formula & space group & theory & remark & hole conductivity effective mass (directional harmonic mean) [mₑ] \\
\hline
Mo3 Te8 W1 & P6̄m2, #187 & rev-vdW-DF2 & doubtful & 1.655 \\
Hf2 O8 Si1 Sn1 & I4̄m2, #119 & DFT (PBE) & - & 3.618 \\